Simulation summary

HSE06 predicts that a complex of a Zr-on-Hf substitution and a Ti-on-Hf substitution (ZrHf–TiHf) in o-HfO₂ (Pca2₁) (charge -2, spin 1, about C1 symmetry, nucleus: Zr with 7 O at 2.03 to 2.35 Å, part of the defect, 3.67 Å from the atom with the most spin) (remark: the electron may be partly the host's own) has a ∫(ρ↑ − ρ↓) dV over the atom's Voronoi cell of 0.011 electrons, an atomic s spin population ρ_s (PAW sphere) of 0.001 electrons and a d-orbital spin population in the atom's PAW sphere of 0.010 electrons.